trigonal Ga2NP in P3m1
functional: RPBE
remark: doubtful: it includes the strain energy of another functional's geometry
formation energy: -0.04 eV atom⁻¹

tetragonal Ta5Nb5Si6 in I-4
functional: MACE-MPA-0 (machine-learned potential)
formation energy: -0.67 eV atom⁻¹

cubic Ir3ZnN in Pm-3m
functional: GGA-PBE
formation energy: 0.50 eV atom⁻¹

orthorhombic PbTiCSn in Pmm2
functional: LDA
formation energy: 0.41 eV atom⁻¹